Computed values

tetragonal NbGaO4 in No. 82
functional: r2SCAN+rVV10
relative energy vs. the C2/m polymorph: 187.7 meV per atom

orthorhombic SiSSe in No. 46
functional: LDA
remark: doubtful: it includes the strain energy of another functional's geometry
relative energy vs. the C2/m polymorph: 3.43 meV per atom

hexagonal Ga2O3 in No. 194
functional: PET-OMAD-S (machine-learned potential)
relative energy vs. the C2/m polymorph: 67.69 meV per atom

LiO in Pnma
functional: WC
relative energy vs. the C2/m polymorph: -22.78 meV per atom